Simulation summary

We ran HSE06+D3(BJ) on a neutral Se vacancy (site 1 of 2) in Pt2S2SeTe (Cm) (36-atom cell, from the pure elements) (remark: doubtful: it includes the strain energy of another functional's geometry) and found that its energy of formation is 2.48 eV.